DFT results

We ran r²SCAN on Zr2PtGe2 (space group C2/m) and found that its lattice parameter along the a axis is 10.11 Å, its b is 4.083 Å, its c-axis length is 9.885 Å, its density ρ is 9.570 g cm⁻³, its mean nearest-neighbor separation is 2.600 Å and its β (conventional cell) is 117.2 °.
We ran r²SCAN on La2IrRh3Ga4 (space group C222) and found that its lattice parameter along the a axis is 6.094 Å, its b is 6.098 Å and its c-axis length is 10.12 Å.
When a (11-20)-oriented film of Mn3N (~8 Å thick) is calculated with GGA-PBEsol (remark: doubtful), the lattice parameter along the a axis is 4.424 Å, the b is 6.330 Å, the mean nearest-neighbor separation is 2.006 Å and the thickness between the outermost atoms is 6.542 Å.
We ran GGA-PBEsol on Co3NiAl4 (space group P4/mmm) and found that its lattice parameter along the a axis is 2.806 Å and its c-axis length is 11.56 Å.
We ran r²SCAN on Cd substituting for In in Mg8Ag2In (space group Imm2) (1 in 4) and found that its lattice parameter along the a axis is 4.741 Å, its b is 14.14 Å, its c-axis length is 6.901 Å, its average distance from the dopant site to its 9 nearest neighbors is 2.948 Å and its relative change in mean atomic volume is -0.293 %.
We ran r²SCAN on Sc6ZrS8 (space group Fm-3m) and found that its lattice parameter along the a axis is 10.38 Å.
When Co2Al3 (space group P-3m1) is calculated with r²SCAN, the lattice parameter along the a axis is 3.988 Å, the c-axis length is 4.835 Å, the density ρ is 4.958 g cm⁻³, the mean nearest-neighbor separation is 2.402 Å and the average bond length from Co to its 11 closest atoms is 2.514 Å.
We ran r²SCAN on a Ta_Mo center in V2MoAl (space group P4_2/mmc) (sublattice concentration 1/8) and found that its lattice parameter along the a axis is 4.795 Å, its c-axis length is 4.977 Å, its average distance from the dopant site to its 14 nearest neighbors is 2.825 Å and its relative change in mean atomic volume is 0.807 %.